Calculated properties

Calculations on Na4MgCdCl8 (space group P2/m) with PW91 (remark: doubtful: it includes the strain energy of another functional's geometry) yield an E_mix (ref. Na2CdCl4 and Na2MgCl4, both Pbam) of 1.275 meV/atom. With DFT (PBE), we obtain for a neutral nitrogen-site vacancy (V(N)) (next to 3 Hf and 3 Ta) in Hf2TaNbN4 (space group P3m1) (simulation box of 32 atoms) a mean outward NN displacement Δr around the defect of -0.002 Å and a maximum host-atom displacement Δr_max of 0.043 Å. Calculations on a sheet of ZrSSe (space group P3m1) (number of layers: 5) with r²SCAN+D3(BJ) (remark: doubtful) yield a VBM depth below vacuum of 5.96 eV. Calculations on HfZrSe4 (space group I-4m2) with PET-OMat-S (machine-learned potential) yield a cell volume per atom of 27.1 A^3/atom. With DFT (r2SCAN), we obtain for Nb2SiN (space group Amm2) a cell volume per atom of 14.1 A^3/atom. Calculations on ordered Hf0.5Zr0.5Cl4 (space group P2) with PBE+D3(BJ) yield a bulk modulus B of 11 GPa. With DFT (PBEsol), we obtain for a neutral mercury-site vacancy (V(Hg)) in CdHgSSe (space group P3m1) (36-atom supercell, referenced to the pure elements) (remark: doubtful: it includes the strain energy of another functional's geometry) a formation energy E_f of 1.61 eV. Calculations on the (001) surface of TiO2 (space group Pnma) (9.1 Å film) with WC (remark: doubtful: it includes the strain energy of another functional's geometry) yield an E_surf of 0.91 J/m2. Experiment gives TiO2 (rutile, P42/mnm) a mean surface energy of 2.2 J/m² (anhydrous surface). With DFT (PBE), we obtain for Fe4Co (space group R-3m) an a of 4.027 Å, a unit-cell parameter c of 12.34 Å, a ρ of 8.115 g/cm³, a mean nearest-neighbor separation of 2.454 Å and a shortest interatomic distance d_min of 2.447 Å. With DFT (PBE), we obtain for ordered Al0.25Ga0.75P (space group P-43m) a formation energy from the elements of -0.48 eV atom⁻¹. Calculations on a sheet of ordered Hf0.5Zr0.5S2 (space group C2/m) (number of layers: 2) with DFT (PBEsol) yield an EA of 5.42 eV. Calculations on Ti4Ni3PtSi4 (space group P-43m) with PET-OMat-S (machine-learned potential) yield a G_H of 87.66 GPa, a modulus of elasticity (Hill average) of 221.5 GPa, a maximum zone-centre vibrational frequency of the computational cell of 396.7 cm^-1, an E_mix (ref. TiNiSi and TiPtSi, both F-43m) of 9.813 meV/atom, a Poisson's ratio (Hill) of 0.264 and a polycrystalline longitudinal sound velocity of 6.652 km/s. With DFT (PBEsol), we obtain for the (100) surface of Mg4PdZn (space group C2/m) (5.0 Å film) a calculated band gap E_g of 0.00 eV. Calculations on a neutral nitrogen-site vacancy (V(N)) (site 1 of 4) in AlB5N6 (space group R3) (simulation box of 48 atoms) with DFT (PBEsol) yield a total magnetization of the cell of 1 Bohr magnetons and a highest spin moment of any atom of 0.318 Bohr magnetons. With DFT (PBEsol), we obtain for the (010) surface of Al2AsN (space group Cm) (5.4 Å film) a VBM depth below vacuum of 4.87 eV. Calculations on MnB2 (space group P6/mmm) with DFT (r2SCAN) (remark: not the ground state) yield a DOS within ~0.4 eV of E_F of 0.394 states/eV per atom, a spin polarization near E_F of 9.68 % and a highest spin moment of any atom of 2.314 Bohr magnetons. Experimentally, it has an ordered moment of 2.6 μB (for Mn, 77 K). With RPBE, we obtain for the (110) surface of BSb (space group F-43m) (3.7 Å film) an EA of 3.80 eV. Calculations on the AuCuSn2 (0 1 0) surface (space group Imm2) (5.3 Å thin film) with DFT (PBE) yield an E_vac − E_F of 4.42 eV. With MACE-MPA-0 (machine-learned potential), we obtain for BaCaTi2O6 (space group I-42m) a cell volume per atom of 12.4 A^3/atom. With DFT (PBE), we obtain for WGeSi (space group Cmcm) a formation energy from the elements of -0.10 eV atom⁻¹. With DFT (PBEsol), we obtain for the TiRuO4 (1 0 0) surface (space group Cmmm) (9.7 Å thin film) a DOS within ~0.2 eV of E_F of 0.789 states/eV per atom. With DFT (PBE), we obtain for a sheet of SnGeSeTe (space group Pm) (number of layers: 2) (remark: doubtful) an EA of 3.46 eV. With DFT (PBE), we obtain for the (001) surface of alpha-MgH2 (space group P42/mnm) (9.0 Å film) a calculated band gap E_g of 3.43 eV. With DFT (r2SCAN), we obtain for the G-phase MnAl12 (0 0 1) surface (7.4 Å thin film) an E_surf of 1.24 J/m2. With DFT (PBEsol), we obtain for Nb4TaVC2N4 (space group Cm) a DOS within ~0.4 eV of E_F of 0.468 states/eV per atom and an E_mix (ref. Nb2VCN2 and Nb2TaCN2, both Amm2) of 1.904 meV/atom. Calculations on Ba substituting for K (6-fold site) in Rb2K2OBr2 (space group Imm2) (25% Ba) with DFT (PBE) (remark: doubtful) yield a total magnetization of the cell of 0.108 Bohr magnetons and a highest spin moment of any atom of 0.006 Bohr magnetons. Calculations on a tellurium dopant on an arsenic site (Te(As)) in pyrite-type SiAs2 (site fraction 1/16) with rev-vdW-DF2 (remark: doubtful: it includes the strain energy of another functional's geometry) yield a substitution energy of 0.59 eV. Calculations on a neutral carbon-site vacancy (V(C)) in W2C (space group Pbcn) (24-atom simulation cell, W-rich chemical potentials) with PET-OMAD-S (machine-learned potential) yield a formation energy E_f of 0.59 eV. With HSE06@PBE, we obtain for Sr2MgB2S6 (space group C2/m) a calculated band gap E_g of 2.61 eV. With DFT (PBE), we obtain for PdCu2O4 (space group C2/c) a calculated electronic gap between occupied and empty levels of 0.000 eV. Calculations on a tantalum dopant on a zirconium site (Ta(Zr)) (site 1 of 2) in HfZr2S2Se2Te2 (space group C2) (site fraction 1/6) with rVV10 yield a substitution energy of 2.02 eV. Calculations on the AgCu2Sn (0 1 0) surface (space group P2_1/m) (6.5 Å thin film) with DFT (LDA) yield an E_surf of 1.07 J/m2.